First-principles data

ReO3-type WO$_3$, uniaxial strain ∥ [110]: -1.5%, transverse dimensions constant by PBE -> energy relative to the unstrained structure 4.000 meV atom⁻¹, uniaxial tensile stress (negative in compression) -6.263 GPa
rhombohedral HfBi$_2$NiO$_6$ (R3) by PBE+U -> net magnetization 0.20 μB/atom
Li2TaNbO6 (R3), +3.38% shear strain between [11-20] and [0001] by PBEsol -> nearest-neighbor distance averaged over all atoms 1.922 Å, shortest Nb–neighbor distance in the first coordination shell 1.880 Å, d$_{max}$ from Nb to its first coordination shell 2.137 Å
Hf5C2N3 (R-3m), +1.2% biaxial strain in the (0001) plane by PBE -> perpendicular strain ε$_⊥$ along the (0001) normal -0.700 %
tetragonal TiZrBa$_2$O$_6$ (P4/mmm), uniaxial strain ε = +0.8% along [110] by rigid-ion Morse (force field) -> volume 13.9 Å³ per atom
tetragonal CuIn$_2$ (P4/mmm), under 20 GPa by LDA (remark: doubtful) -> Fermi-surface average of v$_F$ 11.57 10⁵ m/s
Ca3WO6 (P21/c), +0.8% biaxial strain in the (001) plane by PBE (remark: doubtful) -> harmonic average of the effective mass of holes over crystal directions 3.989 mₑ
ZrN (P63/mmc), -2% uniaxial strain along [1-100] by PBE (remark: doubtful) -> Fermi-surface average of v$_F$ 4.619 10⁵ m/s
orthorhombic LaGe (Cmcm) by MACE-MPA-0 (machine-learned potential) -> volume 29.2 Å³ per atom
monoclinic NbV$_2$TiO$_8$ (C2/m), +0.5% (010) biaxial strain by PBE -> d$_{max}$ from V to its first coordination shell 2.019 Å, perpendicular strain ε$_⊥$ along the (010) normal -0.301 %
TaNbMoSi6 (P2, no. 3) by LDA (remark: doubtful: it includes the strain energy of another functional's geometry) -> ΔE$_f$ -0.57 eV/atom
antiperovskite GaFe$_3$N, ferromagnetic by r2SCAN -> net magnetization 1.24 μB/atom
tetragonal Ag$_2$NbBaSb$_4$ (P4mm) by LDA -> ΔE$_f$ -0.23 eV/atom
CoTe (P63/mmc), at 1 GPa by WC -> electronic DOS in a window of about ±0.2 eV centered on the Fermi energy 0.779 states/eV per atom, Fermi-surface average of v$_F$ 3.773 10⁵ m/s
wurtzite GaAs (P63mc) by HSE06 -> calculated band gap E$_g$ 1.28 eV [measured: GaAs (phase not stated): band gap 1.4 eV (direct, absorption edge)]
tetragonal Al$_2$CuNi (P4/mmm), -4.5% (110) biaxial strain by LDA -> calculated band gap E$_g$ 0.00 eV